At the GFN1-xTB (tight binding) level, ZrPtSSe3 (Pm) (remark: doubtful: it relaxed to a cell whose proportions differ from the given one's by over 8%) shows a lowest q = 0 optical phonon frequency ν_opt (minus sign if imaginary) of 43.50 cm-1.